DFT results

Calculations on the reaction Cl* + H* → HCl(g) (recombinative desorption) at the two atoms of one dimer (Si-Cl and Si-H) on otherwise H-covered Si0.5Ge0.5(001)-2×1 (2.46 nm² cell) with ωB97M-V//r2SCAN+rVV10 (remark: not checked against measurements; one random arrangement of the alloy) yield a ΔE_rxn (separated products) of 3.15 eV.
With RPBE//rev-vdW-DF2, we obtain for the H-transfer step from adsorbed CH3NH2 to the Cu(111) surface, CH3NH2* → CH2NH2* + H* (remark: not checked against measurements) an energy change of the surface reaction, each species adsorbed on its own of 1.14 eV.
With RPBE//rev-vdW-DF2, we obtain for SiBr2Cl* → SiBr2* + Cl* on the Si-terminated Mo5Si3(110) surface (remark: not checked against measurements) an energy change of the surface reaction, each species adsorbed on its own of -0.84 eV.
Calculations on the reaction cyclo[C(CHCH2)CCCHCH]* + O* → cyclo[C(CHCH)CCCHCH]* + OH* on Ru(10-15) with optB88-vdW//rev-vdW-DF2 (remark: not checked against measurements) yield an energy change of the surface reaction, each species adsorbed on its own of 0.34 eV.
Calculations on the reaction Co(EtCp)* → Co* + (EtCp)* on Si-terminated CoSi2(111) with rev-vdW-DF2 (remark: this method puts whole depositions too far uphill) yield an energy change of the surface reaction, each species adsorbed on its own of 1.07 eV.
With r2SCAN+rVV10//rev-vdW-DF2, we obtain for the reaction CH2CH* → CH2* + CH* on Al-terminated Al3Ta(110) (remark: not checked against measurements) an energy change of the surface reaction, each species adsorbed on its own of 0.14 eV.
With RPBE//rev-vdW-DF2, we obtain for the bond scission of adsorbed CH3CCH that gives CH3C* and CH* on the Si-terminated (110) surface of Mo3Si (remark: not checked against measurements) an energy change of the surface reaction, each species adsorbed on its own of 0.52 eV.
With r2SCAN+rVV10, we obtain for the reaction O-H* + GaMe3 → O-GaMe2* + CH4 (GaMe3 = trimethylgallium) at a full inhibitor layer of aniline (bound by aniline + OH* → C6H6N* + H2O; 4.5 per nm²), less one molecule per cell, on OH-terminated amorphous Al2O3 (7.2 OH nm⁻²) (lateral cell area: 1.11 nm²) (remark: not checked against measurements; one patch of a glass that a learned potential made; the slab has a lower form) a reaction energy from the separated reactants to the adsorbed products of -1.11 eV and an E(separated products) − E(separated reactants) of -0.93 eV.
Calculations on the O-transfer step from adsorbed WOCl3 to the W(110) surface, WOCl3* → WCl3* + O* with RPBE//rev-vdW-DF2 (remark: this method puts whole depositions too far uphill) yield an energy change of the surface reaction, each species adsorbed on its own of -0.35 eV.
Calculations on the H-transfer step from adsorbed COOH to the Mo(111) surface, COOH* → CO2* + H* with rev-vdW-DF2 (remark: not checked against measurements) yield an energy change of the surface reaction, each species adsorbed on its own of -1.06 eV.
With rev-vdW-DF2, we obtain for the dissociation of adsorbed SiBrCl2 into adsorbed SiBrCl and adsorbed Cl on the Si-terminated (021) surface of C49-TiSi2 (indexed with a < c < b) (remark: not checked against measurements) an energy change of the surface reaction, each species adsorbed on its own of -0.64 eV.
With optB88-vdW//rev-vdW-DF2, we obtain for the reaction Al(CH3)ClF* → Al(CH3)Cl* + F* on Al-terminated Al3Ti(110) (remark: this method puts whole depositions too far uphill) an energy change of the surface reaction, each species adsorbed on its own of 0.45 eV.
With rev-vdW-DF2//r2SCAN+rVV10, we obtain for the reaction O-Hf(MeCp)2(OMe)* + H → O-Hf(MeCp)2* + MeOH (ligand's removal by a hydrogen atom; following O-H* + Hf(MeCp)2Me(OMe) → O-Hf(MeCp)2(OMe)* + CH4; the grafted Hf is bonded to one O of the surface) on α-cristobalite SiO2(101) surface with a single-silanol density of 4.9 nm⁻² (1.63 nm² slab cell) (remark: not checked against measurements) an E(separated products) − E(separated reactants) of -0.09 eV.
Calculations on Si2H6(ads) → SiH3SiH2(ads) + H(ads) on Ir(111) at a Si precoverage of 7.8 nm⁻² (simulation cell of 1.03 nm² in the surface plane) with RPBE//rev-vdW-DF2 (remark: not checked against measurements) yield an energy change of the surface reaction, each species adsorbed on its own of -1.05 eV.
With optB88-vdW//rev-vdW-DF2, we obtain for the formation of Ti(N(CH3)2)2Cl* and AlCl4* from Ti(N(CH3)2)2Cl2* and AlCl3* on the Al termination of γ-TiAl(110) (remark: this method puts whole depositions too far uphill) an energy change of the surface reaction, each species adsorbed on its own of 0.53 eV.
With RPBE//rev-vdW-DF2, we obtain for CHCHCHC* → CCHCHC* + H* on the Si-terminated NbSi2(10-12) surface (remark: not checked against measurements) an energy change of the surface reaction, each species adsorbed on its own of 0.19 eV.
With rev-vdW-DF2, we obtain for the reaction NiCl2* + SiI3* → NiCl* + SiClI3* on Ni-terminated δ-Ni2Si(100) (axes b < a < c) (remark: this method puts whole depositions too far uphill) an energy change of the surface reaction, each species adsorbed on its own of 1.29 eV.
Calculations on the reaction Si-N + H2 → Si-H + H-N of one molecule with one Si-N bond in non-crystalline SiOCN with 11 atom % H (represented by Si40O40N18C10H14) (lowest located in a site search for this bond type) with rev-vdW-DF2 on r2SCAN+rVV10 geometries (remark: the same calculation in r2SCAN+rVV10 missed its lab check on reaction energies; the glass is a bond-switching model) yield a net reaction energy E_rxn (reference: molecule in vacuum and empty glass matrix, negative values favorable) of -0.13 eV.
Calculations on the reaction O-H* + Ru(acac)2(CO)2 → O-Ru(acac)(CO)2* + Hacac (Ru(acac)2(CO)2 = bis(acetylacetonato)dicarbonylruthenium) on amorphous WO3, OH coverage 4.1 nm⁻² (native WOx model) (lateral cell area: 1.46 nm²) with r2SCAN+rVV10 (remark: not checked against measurements; one patch of a glass that a learned potential made) yield a reaction energy from the separated reactants to the adsorbed products of -0.94 eV, an E(separated products) − E(separated reactants) of -0.08 eV and a reaction energy for desorption of the gaseous product of 0.87 eV.
With rev-vdW-DF2, we obtain for the reaction SiH3SiH2SiH2* → SiH2SiH2* + SiH3* on Si-terminated tetragonal WSi2(112) (remark: not checked against measurements) an energy change of the surface reaction, each species adsorbed on its own of -0.93 eV.
Calculations on the reaction HCOOH* + Cl* → HCOO* + HCl* on the Ni(111) surface with r2SCAN+rVV10//rev-vdW-DF2 (remark: not checked against measurements) yield an energy change of the surface reaction, each species adsorbed on its own of 0.96 eV.
With r2SCAN+rVV10, we obtain for the reaction Hf(NMe2)4 → HfC8H24N4(H)* (in which the surface's O-H bond parts, with what it took from the surface in brackets; Hf(NMe2)4 = tetrakis(dimethylamido)hafnium) at a full inhibitor layer of ethanethiol (bound by EtSH + OH* → C2H5S* + H2O; 3.3 per nm²), less one molecule per cell, on OH-terminated amorphous HfO2 (6.7 OH nm⁻²) (lateral cell area: 1.19 nm²) (remark: not checked against measurements; one patch of a glass that a learned potential made) a reaction energy from the separated reactants to the adsorbed products of -1.94 eV.
Calculations on dissociation of adsorbed AlClI into AlCl* and I* on Al-terminated θ-CuAl2(001) with rev-vdW-DF2 (remark: this method puts whole depositions too far uphill) yield an energy change of the surface reaction, each species adsorbed on its own of 0.16 eV.
Calculations on the reaction H2(g) + Br* → H* + HBr(g) (exchange with a surface group; the two bonds swap partners) at a surface Ge atom on Br-covered Ge(111) (1.25 nm² cell) with HSE06-D3(BJ)//r2SCAN+rVV10 (remark: not checked against measurements) yield an E(separated products) − E(separated reactants) of 0.72 eV, an energy change from separated reactants to products still adsorbed on the surface of 0.43 eV and an energy cost of desorbing the gaseous product from the surface of 0.30 eV.
Calculations on the etch step (*N)2SiF2 + CH2F2(g) → (*N)SiF3 + *N(CH2F) (CH2F2 breaking the Si-N back bond; once the site has reacted with 1 HF; the site also has a dative bond to *NH2) on NH2/NH-terminated β-Si3N4(0001) (6.0 and 6.0 nm⁻², respectively) (lateral cell area of 1.50 nm²) with r2SCAN+rVV10 (remark: not checked against measurements; other bonds change too) yield a ΔE_rxn (separated reactants → product, most favourable site found) of -0.50 eV.
Calculations on the reaction Ru(tmm)* → Ru* + tmm* on Al-terminated RuAl(100) (tmm: trimethylenemethane) with RPBE//rev-vdW-DF2 (remark: this method puts whole depositions too far uphill) yield an energy change of the surface reaction, each species adsorbed on its own of 0.01 eV.
With rev-vdW-DF2, we obtain for AlH2(N(CH3)2)(a) → AlH2(a) + N(CH3)2(a) on mixed Al/Ir-terminated IrAl (110) (remark: this method puts whole depositions too far uphill; a bond is so stretched that an adsorbate may be little more than its pieces) an energy change of the surface reaction, each species adsorbed on its own of 0.72 eV.
With rev-vdW-DF2, we obtain for the reaction SiCl2SiCl3* → SiCl3* + SiCl2* on Si-terminated TiSi(210) (axes b < c < a) (remark: not checked against measurements) an energy change of the surface reaction, each species adsorbed on its own of -0.59 eV.
Calculations on the elementary step SiI2CH3* + * → SiICH3* + I* on tetragonal MoSi2(112) with Si termination with r2SCAN+rVV10//rev-vdW-DF2 (remark: not checked against measurements) yield an energy change of the surface reaction, each species adsorbed on its own of -0.46 eV.
Calculations on the reaction Zr(N(CH3)2)* + H* → Zr* + HN(CH3)2* on Si-terminated ZrSi2(021) (axes c < a < b) with rev-vdW-DF2 (remark: this method puts whole depositions too far uphill) yield an energy change of the surface reaction, each species adsorbed on its own of 0.98 eV.
With r2SCAN+rVV10//rev-vdW-DF2, we obtain for the reaction cyclo[CH2CH2CHCHCH]* → CpH* + H* on Co(0001) (remark: not checked against measurements) an energy change of the surface reaction, each species adsorbed on its own of -0.43 eV.